DFT results

With DFT (PBEsol), we obtain for boron incorporated on the carbon sublattice (site 2 of 3) in Zr7C3N4 (Cm) (sublattice concentration 1/9) a density of states within about 0.4 eV of the Fermi level of 0.238 states/eV per atom.
With DFT (r2SCAN), we obtain for cadmium incorporated on the zinc sublattice (11-fold site) in Ir2AuZn4 (Cmmm) (sublattice concentration 1/16) a density of states within about 0.4 eV of the Fermi level of 0.287 states/eV per atom.
Calculations on TaNb2Co9 (R-3m) with DFT (PBEsol) yield a density of states within about 0.4 eV of the Fermi level of 1.094 states/eV per atom, a shear modulus (Hill average) of 138.4 GPa, a Young's modulus (Hill average) of 354.3 GPa, an elastic constant C11 of 462.6 GPa, an elastic constant C12 of 179.8 GPa and an elastic constant C13 of 156.9 GPa.
With MS-B86bl, we obtain for ordered Hf0.6Zr0.4Se1.4Te0.6 (P3m1) a density of states within about 0.4 eV of the Fermi level of 0.218 states/eV per atom.